DFT results

Q: What does r²SCAN on HSE06 geometries give for a nitrogen–nitrogen defect pair (N_O–N_O) in hafnon (HfSiO₄) (charge -1, spin 1/2, about C1 symmetry, nucleus: Hf with 7 O at 2.11 to 2.29 Å and 1 N at 2.14 Å, 2.14 Å from the atom with the most spin) (remark: this charge is never the stable one)?
A: The spin-up minus spin-down electron count in the atom's Voronoi cell is 0.000 electrons.

Task: estimate the PBEsol on HSE06 geometries result for Hf on Al's site next to S on N's site in wurtzite AlN (space group P63mc) (charge 0, spin 1, about C3v symmetry, nucleus: Al with 4 N at 1.84 to 1.91 Å, 3.2 Å from the atom with the most spin, mean of 6 alike).
Answer: spin-up minus spin-down electron count in the atom's Voronoi cell 0.033 electrons

Task: estimate the HSE06 hybrid DFT result for a hydrogen–vacancy defect pair (Hᵢ–Va_Ga) in 3C-GaP (charge 0, spin 1, about C3v symmetry, nucleus: Ga with 4 P at 2.36 to 2.38 Å, 2.36 Å from the atom with the most spin, mean of 6 alike).
Answer: spin-up minus spin-down electron count in the atom's Voronoi cell 0.017 electrons, spin-up minus spin-down s occupation in the atom's PAW sphere -0.002 electrons, p-orbital spin population in the atom's PAW sphere 0.008 electrons and d-orbital spin population in the atom's PAW sphere 0.009 electrons

Q: What does HSE06 hybrid DFT give for N on O's site next to Si on Hf's site in HfO2 (space group Pca21) (charge 0, spin 1/2, on the O site with 3 Hf at a mean 2.10 Å, about C1 symmetry, nucleus: Si with 4 O at 1.69 to 1.97 Å and 1 N at 1.83 Å, part of the defect, 1.83 Å from the atom with the most spin) (remark: this charge is never the stable one; the electron may be partly the host's own)?
A: The spin-up minus spin-down electron count in the atom's Voronoi cell is -0.012 electrons, the spin-up minus spin-down s occupation in the atom's PAW sphere is -0.005 electrons, the p-orbital spin population in the atom's PAW sphere is -0.008 electrons and the d-orbital spin population in the atom's PAW sphere is -0.001 electrons.

Task: estimate the DD-PBE0 on HSE06 geometries result for Ca on Zr's site next to Ta on Zr's site in monoclinic ZrO2 (space group P21/c) (charge -2, spin 1/2, about C1 symmetry, nucleus: Zr with 7 O at 2.06 to 2.27 Å, 3.43 Å from the atom with the most spin).
Answer: spin-up minus spin-down electron count in the atom's Voronoi cell 0.013 electrons

Task: estimate the DD-PBE0 on HSE06 geometries result for a substitutional nickel impurity in diamond (C) (charge -2, spin 1, about C3v symmetry, nucleus: Ni with 4 C at 1.77 to 1.78 Å, part of the defect and with the most spin).
Answer: spin-up minus spin-down electron count in the atom's Voronoi cell 1.122 electrons

Task: estimate the r²SCAN on HSE06 geometries result for a hafnium–calcium defect pair (Hf_Y–Ca_Y) in cubic Y₂O₃ (charge -1, spin 1/2, on the Y site with 6 O at a mean 2.28 Å and the Y site with 6 O at a mean 2.28 Å, about C1 symmetry, nucleus: Hf with 6 O at 2.06 to 2.20 Å, part of the defect, 3.53 Å from the atom with the most spin).
Answer: spin-up minus spin-down electron count in the atom's Voronoi cell 0.004 electrons

Task: estimate the HSE06 hybrid DFT result for a phosphorus–nitrogen defect pair (P_In–N_P) in zincblende InP (space group F4̄3m) (charge +1, spin 1/2, about C3v symmetry, nucleus: In with 1 N at 2.21 Å and 3 P at 2.56 to 2.58 Å, 2.21 Å from the atom with the most spin, mean of 3 alike) (remark: this charge is never the stable one).
Answer: spin-up minus spin-down electron count in the atom's Voronoi cell -0.015 electrons, spin-up minus spin-down s occupation in the atom's PAW sphere -0.008 electrons, p-orbital spin population in the atom's PAW sphere -0.020 electrons and d-orbital spin population in the atom's PAW sphere 0.009 electrons